Crystal	Symmetry	Case	Functional	Nearest-neighbour Cl–Al distance, charge state +2 [angstrom]	Distance of the Cl atom from the lattice site, charge +2 [angstrom]	Nearest-neighbour Cl–Al distance, charge state 0 [angstrom]	Distance of the Cl atom from the lattice site, charge 0 [angstrom]	Nearest-neighbour Cl–Al distance, charge state -1 [angstrom]	Distance of the Cl atom from the lattice site, charge -1 [angstrom]
Al7N8Sc	No. 8	Cl_N, ordered-alloy cell, site 2a, Al coordination number 4, mean interatomic distance to these Al atoms 1.94 Å	DD-RSH-CAM	2.34	0.07	2.20	0.72	2.15	0.81